{"compound": "Cs6CaS4", "space_group": "P63mc", "method": "r²SCAN+rVV10", "mean Bader basin volume (Cs) [Å³]": 39.0, "mean Bader basin volume (Ca) [Å³]": 14.8, "mean Bader basin volume (S) [Å³]": 41.3}
{"compound": "Sr₃PdAg₂", "space_group": "#62", "method": "DFT-r2SCAN", "states at the Fermi level [per eV per atom]": 0.48}